{"compound": "chalcopyrite CuGaSe2", "method": "r²SCAN+rVV10", "m*_DOS,e [m_0]": 0.08, "density of states effective mass of holes m_dh [m_0]": 0.72, "smallest splitting between the lowest and next conduction bands near the conduction band minimum [eV]": 1.40, "electron effective mass in the lightest direction [m_0]": 0.09, "electron effective mass in the heaviest direction [m_0]": 0.09, "energy of the lowest opposite-spin conduction state above the conduction band minimum [eV]": 0.00}
{"compound": "Ba3In2O6", "space_group": "I4/mmm", "method": "r2SCAN", "m*_DOS,e [m_0]": 0.41, "density of states effective mass of holes m_dh [m_0]": 2.25, "smallest splitting between the lowest and next conduction bands near the conduction band minimum [eV]": 1.56, "electron effective mass in the lightest direction [m_0]": 0.31, "electron effective mass in the heaviest direction [m_0]": 0.84, "energy of the lowest opposite-spin conduction state above the conduction band minimum [eV]": 0.00}
{"compound": "BaCu2SnS4", "space_group": "P3_121", "method": "r2SCAN", "m*_DOS,e [m_0]": 0.17, "density of states effective mass of holes m_dh [m_0]": 1.42, "smallest splitting between the lowest and next conduction bands near the conduction band minimum [eV]": 0.74, "electron effective mass in the lightest direction [m_0]": 0.18, "electron effective mass in the heaviest direction [m_0]": 0.20, "energy of the lowest opposite-spin conduction state above the conduction band minimum [eV]": 0.00}
{"compound": "Zn2TaN3", "space_group": "Cmc2_1", "method": "r²SCAN+rVV10", "m*_DOS,e [m_0]": 0.87, "density of states effective mass of holes m_dh [m_0]": 2.87, "smallest splitting between the lowest and next conduction bands near the conduction band minimum [eV]": 0.86, "electron effective mass in the lightest direction [m_0]": 0.45, "electron effective mass in the heaviest direction [m_0]": 1.26, "energy of the lowest opposite-spin conduction state above the conduction band minimum [eV]": 0.00}
{"compound": "BaS3", "space_group": "P-421m", "method": "r²SCAN+rVV10", "m*_DOS,e [m_0]": 1.34, "density of states effective mass of holes m_dh [m_0]": 2.27, "smallest splitting between the lowest and next conduction bands near the conduction band minimum [eV]": 0.07, "electron effective mass in the lightest direction [m_0]": 0.58, "electron effective mass in the heaviest direction [m_0]": 2.50, "energy of the lowest opposite-spin conduction state above the conduction band minimum [eV]": 0.00}
{"compound": "Sr3In2O6", "space_group": "I4/mmm", "method": "a calculation of effective masses (r²SCAN on HSE06's structure, without spin-orbit coupling)", "m*_DOS,e [m_0]": 0.36, "density of states effective mass of holes m_dh [m_0]": 2.03, "average hole effective mass [m_0]": 0.94, "smallest splitting between the lowest and next conduction bands near the conduction band minimum [eV]": 1.92, "electron effective mass in the lightest direction [m_0]": 0.29, "electron effective mass in the heaviest direction [m_0]": 0.67}
{"compound": "SrCaTbBiO6", "space_group": "P2_1", "method": "r²SCAN+rVV10", "m*_DOS,e [m_0]": 0.68, "density of states effective mass of holes m_dh [m_0]": 13.44, "smallest splitting between the lowest and next conduction bands near the conduction band minimum [eV]": 0.18, "electron effective mass in the lightest direction [m_0]": 0.61, "electron effective mass in the heaviest direction [m_0]": 0.82, "energy of the lowest opposite-spin conduction state above the conduction band minimum [eV]": 0.00}
{"compound": "Mg4VO5", "space_group": "I4/m", "method": "r²SCAN+rVV10", "m*_DOS,e [m_0]": 0.38, "density of states effective mass of holes m_dh [m_0]": 26.25, "smallest splitting between the lowest and next conduction bands near the conduction band minimum [eV]": 0.93, "electron effective mass in the lightest direction [m_0]": 0.37, "electron effective mass in the heaviest direction [m_0]": 0.43, "energy of the lowest opposite-spin conduction state above the conduction band minimum [eV]": 0.00}
{"compound": "Nb2MoO8", "space_group": "P1", "method": "r²SCAN+rVV10", "m*_DOS,e [m_0]": 1.32, "density of states effective mass of holes m_dh [m_0]": 3.82, "smallest splitting between the lowest and next conduction bands near the conduction band minimum [eV]": 0.23, "electron effective mass in the lightest direction [m_0]": 0.89, "electron effective mass in the heaviest direction [m_0]": 2.47, "energy of the lowest opposite-spin conduction state above the conduction band minimum [eV]": 0.00}
{"compound": "BaMg2O3", "space_group": "Immm", "method": "r2SCAN", "m*_DOS,e [m_0]": 0.60, "density of states effective mass of holes m_dh [m_0]": 1.30, "smallest splitting between the lowest and next conduction bands near the conduction band minimum [eV]": 2.13, "electron effective mass in the lightest direction [m_0]": 0.37, "electron effective mass in the heaviest direction [m_0]": 0.95, "energy of the lowest opposite-spin conduction state above the conduction band minimum [eV]": 0.00}
{"compound": "neodymium orthoferrite (NdFeO3)", "method": "r²SCAN+U, without spin-orbit coupling, at 300 K", "m*_DOS,e [m_0]": 4.07, "density of states effective mass of holes m_dh [m_0]": 2.02}
{"compound": "CdSe", "space_group": "P6_3mc", "method": "r²SCAN+rVV10", "m*_DOS,e [m_0]": 0.10, "density of states effective mass of holes m_dh [m_0]": 1.86, "smallest splitting between the lowest and next conduction bands near the conduction band minimum [eV]": 0.60, "electron effective mass in the lightest direction [m_0]": 0.10, "electron effective mass in the heaviest direction [m_0]": 0.10, "energy of the lowest opposite-spin conduction state above the conduction band minimum [eV]": 0.00, "expt.": "CdSe (phase not stated): electron mass 0.13 m_e (300 K, zincblende and wurtzite not distinguished)"}
{"compound": "Na2WO4", "space_group": "Fd-3m", "method": "r²SCAN+rVV10", "m*_DOS,e [m_0]": 19.10, "density of states effective mass of holes m_dh [m_0]": 13.07, "smallest splitting between the lowest and next conduction bands near the conduction band minimum [eV]": 0.00, "electron effective mass in the lightest direction [m_0]": 8.39, "electron effective mass in the heaviest direction [m_0]": 8.39, "energy of the lowest opposite-spin conduction state above the conduction band minimum [eV]": 0.00}
{"compound": "CaPbTe2", "space_group": "P4/mmm", "method": "r2SCAN", "m*_DOS,e [m_0]": 0.36, "density of states effective mass of holes m_dh [m_0]": 0.29, "⟨m_h*⟩ (r²SCAN) [m_0]": 0.17, "smallest splitting between the lowest and next conduction bands near the conduction band minimum [eV]": 0.08, "electron effective mass in the lightest direction [m_0]": 0.13, "electron effective mass in the heaviest direction [m_0]": 0.65}
{"compound": "AgAlO2", "space_group": "P6_3/mmc", "method": "r²SCAN+rVV10", "m*_DOS,e [m_0]": 0.66, "density of states effective mass of holes m_dh [m_0]": 17.20, "smallest splitting between the lowest and next conduction bands near the conduction band minimum [eV]": 1.45, "electron effective mass in the lightest direction [m_0]": 0.27, "electron effective mass in the heaviest direction [m_0]": 1.08, "energy of the lowest opposite-spin conduction state above the conduction band minimum [eV]": 0.00}
{"compound": "Mg2InSbN4", "space_group": "Pmn21", "method": "a calculation of effective masses (r²SCAN on HSE06's structure, without spin-orbit coupling)", "m*_DOS,e [m_0]": 0.18, "density of states effective mass of holes m_dh [m_0]": 2.03, "average hole effective mass [m_0]": 1.48, "smallest splitting between the lowest and next conduction bands near the conduction band minimum [eV]": 2.18, "electron effective mass in the lightest direction [m_0]": 0.17, "electron effective mass in the heaviest direction [m_0]": 0.20}